[DFT (r2SCAN)] Hf2Co12Si7 (space group P-6): shear elastic modulus = 99.1 GPa, Young's modulus (Y) = 258 GPa, Poisson's ratio = 0.30, density = 8.45 g/cm³, B = 214 GPa, universal anisotropy index (5G_V/GR + KV/KR − 6) = 0.30
[r2SCAN+rVV10] Rb2PuI2Cl4 (space group #12): magnitude of the Pu spin magnetic moment with spin-orbit coupling = 3.73 μB
[r2SCAN+rVV10] Cd4Te2SeS (space group I-42m): Vzz(S) = -2.29 ×10²¹ V/m², S quadrupolar asymmetry parameter ηQ = 0.00, magnitude of e²qQ/h at the S site = 3.84 MHz, position of the highest-frequency peak in the sulfur NQR spectrum = 1.92 MHz
[DFT (r2SCAN)] HgCdOSe (space group #29): DOS at EF = 0.009 per eV per atom
[DFT (r2SCAN)] RhPd6Ag (space group #123): normalized volume derivative of the magnetic moment, (V/M)(dM/dV) = 0.67, B = 175 GPa
[DFT (r2SCAN)] GdPd3As2 (space group C2/m): shear elastic modulus = 38.5 GPa, Young's modulus (Y) = 105 GPa, Poisson's ratio = 0.37, density = 9.69 g/cm³, B = 130 GPa, universal anisotropy index (5G_V/GR + KV/KR − 6) = 0.45
[DFT (r2SCAN)] aluminium metaphosphate (AlP3O9) (space group #9): electron effective mass for density of states calculations = 0.53 mₑ, Nc at room temperature = 9.6e+18 per cm³, energy difference between the first and second conduction bands = 1.98 eV, hole effective mass = 4.5 mₑ, hole density-of-states effective mass = 7.3 mₑ, hole effective density of states (Nv) at room temperature = 5e+20 per cm³
[r2SCAN+rVV10 shifted to the HSE06 gap] Rb3ErAc2Se6 (space group #12): refractive index at 589 nm normal to the ab plane = 2.22, refractive index nb at 589 nm = 2.35, n (E ∥ a, λ = 589 nm) = 2.35
[DFT (r2SCAN)] Lu4N2S3 (space group C2/m): E_form = -2.2 eV per atom
[r2SCAN+rVV10] Cs2AgU2S6 (space group C2/m): magnetization M = 0.3 μB/atom
[r2SCAN+rVV10] C18H12BrNO3 (space group #1): per-atom electron population of the occupied N(2p) states = 1.9, N 2p-band center vs. VBM (occupied states) = -8.45 eV, per-atom electron population of the occupied Br(4p) states = 5.0, Br 4p-band center vs. VBM (occupied states) = -2.81 eV
[r2SCAN+U] Na2SrPuBr8 (space group #10): magnetization M = 0.3 μB/atom
[r2SCAN+rVV10] BaCaCdCl6 (space group P-31c): electron mass m* in the basal (ab) plane = 0.61 mₑ, electron effective mass along c = 0.75 mₑ
[r2SCAN+rVV10] C10H21NO7Zn (space group #2): magnitude of e²qQ/h at the Zn site = 12.3 MHz, position of the highest-frequency peak in the zinc NQR spectrum = 3.59 MHz
[DFT (r2SCAN)] Zr5Fe2Sb (space group #140): magnetization M = 0.0 μB/atom
[DFT (r2SCAN)] Tm2CrS4 (space group #29): energy separation to the next valence band of the same spin = 0.00 eV